Calculated properties

1. boron trioxide (B₂O₃) (P6₁, no. 169): DFT-r2SCAN electronic permittivity 2.98, lowest optical vibration 175 cm⁻¹, highest vibration at Γ, with the longitudinal shift 1398 cm⁻¹, width of negative permittivity between 770 and 1250 cm⁻¹ 102 cm⁻¹